Calculated properties

Formula  Symmetry  Case  Theory  Remark  Result
Ru-on-Ru(10-15) thermal ALD (Ru(EtCp)(dmpd) → H2)  -  doses: 10 Pa for 2 s then 100 Pa for 10 s, with 5 s purges, dmpd: 2,4-dimethylpentadienyl  a mean-field microkinetic model on optB88-vdW//rev-vdW-DF2 (worse than guessing on published processes)  this model missed its lab check; every site acts as a step edge in the model; the precursor already loosens a ligand as it lands; the model has no sink for the precursor's carbon, so any that stays limits growth; self-limited growth, with solid C favoured  net Ru growth per cycle at 400 °C 0.20 atoms/nm²
cyclo[CCCCCHCH] adsorbed on Si/Ti-terminated Ti5Si3(0001)  -  -  optB88-vdW//rev-vdW-DF2  the same calculation in rev-vdW-DF2 missed its lab check; the program warned about an electronic state  energy of formation from CH4(g) and H2(g) 7.09 eV
solid Ti(OCH2tBu)2(C6H6NO)2 (C6H6NO has SMILES [O-]Cc1ccccn1)  -  molecular crystal, sp. gr. Cc, 2 formula units per primitive cell (half the conventional C-centred cell)  rev-vdW-DF2  this method missed its lab check on differences between like compounds; this functional's sublimation energies depend on the pseudopotentials  static-lattice sublimation energy 177.0 kJ mol⁻¹; latent heat of sublimation at 298 K, estimated by subtracting 2RT from the static energy 172.1 kJ mol⁻¹; static sublimation energy without molecular relaxation 184.1 kJ mol⁻¹; single-molecule energy change on optimisation in vacuo from the solid-state geometry -7.0 kJ mol⁻¹
amorphous 5:1:6 indium-gallium-zinc oxide  -  In atom (bonded to 4 O; to 5 O without the defect; 2.48 Å from the defect) at an O vacancy holding one H (charge +1; as H on metal; the missing O was bonded to 2 In and 1 Ga; nearest metals Ga at 1.8 Å, In at 2.5 Å, In at 2.5 Å, Zn at 3.2 Å and In at 3.6 Å)  HSE06 on r2SCAN geometries  such values missed their lab check, which had only other elements; a learned potential made the glass  nuclear quadrupole interaction constant C_Q(¹¹⁵In) -400 MHz
indium zinc oxide (amorphous, 1 In per 1 Zn)  -  90 O atoms, quenched sample no. 6, free of defects  r2SCAN  such values missed their lab check; a learned potential made the glass  mean absolute C_Q(¹⁷O) (all sites) 2.64 MHz; magnitude of the ¹⁷O quadrupole coupling constant C_Q averaged over the 15 atoms with 3 metal nearest neighbors 4.09 MHz; magnitude of the ¹⁷O quadrupole coupling constant C_Q averaged over the 72 atoms with 4 metal nearest neighbors 2.41 MHz; magnitude of the ¹⁷O quadrupole coupling constant C_Q averaged over the 3 atoms with 5 metal nearest neighbors 0.94 MHz
HfZrO4  Pc  Al on Zr's site next to Ti on Hf's site, polar orthorhombic phase, Hf and Zr in alternate (001) planes, charge 0, spin 1/2, about C1 symmetry, nucleus: Zr with 7 O at 2.03 to 2.30 Å, 3.69 Å from the atom with the most spin  HSE06  a lower, rearranged state exists; the sign means little, as η is near 1  e²qQ/h (⁹¹Zr) 20.5 MHz; EFG asymmetry parameter η 0.91
otherwise H-covered Si(110)  -  band of the symmetric C-H stretch of CH3 bonded to Ga (mixed with the symmetric C-H stretch of CH3 bonded to Si; 2 modes per cell) at the reacting site after the step Ga(CH3)3(g) → Ga(CH3)2* + CH3* (at two bonded surface atoms (bare Si and bare Si)), 1.3 nm² cell  r2SCAN+rVV10  the product may have lower forms  intensity-weighted band center in the harmonic approximation 3012 cm^-1; anharmonic wavenumber ν̃_anh (Morse approximation) 2884 cm^-1; ω_harm (D in place of H) 2160 cm^-1
H-covered diamond(111)  -  neutral N atom on C's site, cell area 0.88 nm²  HSE06-D3(BJ)//r2SCAN+rVV10  a carrier lies partly on the slab's underside; a state is metallic, and so sensitive to the k-mesh; includes a rearrangement of the surface; its electronic state is in doubt; its k-points omit Γ, so the gap may be too wide  theoretical gap of the thin slab with its surface states (with N in the eighth atomic layer) 0.00 eV